Simulation summary

compound  space group  functional  result
La4Rh3Ge  Pmm2  r2SCAN  orbital-resolved DOS at E$_{F}$ for La 5d (eV⁻¹ per La atom) 0.54; orbital-resolved DOS at E$_{F}$ for La 4f (eV⁻¹ per La atom) 0.058; orbital-resolved DOS at E$_{F}$ for Rh 4d (eV⁻¹ per Rh atom) 0.21; orbital-resolved DOS at E$_{F}$ for Ge 4s (eV⁻¹ per Ge atom) 0.009; orbital-resolved DOS at E$_{F}$ for Ge 4p (eV⁻¹ per Ge atom) 0.43
Ni5P2  Ibam  r2SCAN  volume-specific absorption cross-section σ$_{abs}$/V of a small sphere in H₂O (400–700 nm) 20 μm²/μm³; volume-specific absorption cross-section σ$_{abs}$/V of a small sphere in H₂O (700–1350 nm) 4.8 μm²/μm³
Y3Ir8Zn  R3m  r2SCAN  density of states at the Fermi energy 0.90 per eV per atom
Al$_{5}$Ga$_{2}$La$_{2}$  P4/mmm, #123  r2SCAN  real dielectric function ε$_{1}$(633 nm) 1.4; imaginary part of the dielectric function at 633 nm 43